Compound & Space group & Theory & Remark & Energy relative to the composition-weighted average of Hf3Pt2NiAl3 and Ti3Pt2NiAl3 in their P-62m forms [meV/atom] \\
\hline
HfTi2Pt2NiAl3 & #38 & r²SCAN & doubtful: the cell and its end members may not have kept one structure & 11.95 \\